Simulation summary

crystal  symmetry  system  functional  result  experimental value
Cu$_4$Ga$_4$HfPd$_4$Ti$_2$Zr  I$\bar{4}$2m, no. 121  -  r²SCAN  cell length a 6.104 Å; c-axis length 12.78 Å; ρ 9.238 g/cc; avg. NN distance r$_{NN}$ 2.650 Å; shortest Hf–X distance (X in the first shell) 2.711 Å; maximum first-shell Hf–neighbour separation r$_{max}$ 3.220 Å  -
europium cobalt phosphide (EuCo$_4$P$_3$)  P4/mmm, no. 123  -  GGA-PBEsol  cell length a 3.643 Å; c-axis length 7.962 Å; ρ 7.553 g/cc; avg. NN distance r$_{NN}$ 2.277 Å; shortest Co–X distance (X in the first shell) 2.166 Å; maximum first-shell Co–neighbour separation r$_{max}$ 2.228 Å  -
ε-CW$_2$  -  -  r²SCAN  cell length a 5.235 Å; c-axis length 4.748 Å; ρ 16.78 g/cc; avg. NN distance r$_{NN}$ 2.103 Å; shortest C–X distance (X in the first shell) 2.099 Å; maximum first-shell C–neighbour separation r$_{max}$ 2.119 Å  a = 5.185, c = 4.723 Å (ε-Fe2N type, powder, sintered at 1920 K, composition about WC0.43-0.45, neutron diffraction); CW2 (phase not stated): density = 17.15 g/cm³ (given as specific gravity)
iron cobalt nickel boride (FeCoNi$_6$B$_4$)  Amm2, no. 38  at 4 GPa  r²SCAN  cell length a 4.149 Å; unit-cell edge length b 7.079 Å; c-axis length 6.962 Å; ρ 8.287 g/cc; avg. NN distance r$_{NN}$ 2.089 Å; shortest B–X distance (X in the first shell) 2.029 Å  -